Within r²SCAN+rVV10, atomic Cl adsorbed on hydroxylated monoclinic ZrO2(001), with 7.5 bridging OH per nm² (coverage 0.93 per nm²) is found to have a shortest bond from adsorbate Cl to surface Zr of 2.63 angstrom and a shortest O-H···Cl hydrogen bond length, from surface H to acceptor Cl of 2.25 angstrom.